First-principles data

clean Si(111)-2×2 with adatoms, reaction H2O(g) → OH* + H* (dissociative adsorption; OH goes to the Si adatom and H to the Si rest atom) at an adatom and the nearest rest atom (bare Si and bare Si), A_cell = 1.54 nm²; r²SCAN+rVV10; outward dipole change Δμ per cell (TS − initial surface) 0.30 e Å; net Hirshfeld charge on the reacting O centre at the saddle point -0.18 e; net Hirshfeld charge on the reacting H centre at the saddle point 0.05 e; change in the cell's outward dipole (with the products adsorbed, from the surface before the step) 0.19 e Å